We ran r²SCAN on ZnZr4N3 [P63/mmc, No. 194] (along: 0 0 1) and found that its peak tensile stress σ_max of the ideal crystal is 21.3 GPa and its tensile strain at maximum stress is 16 %.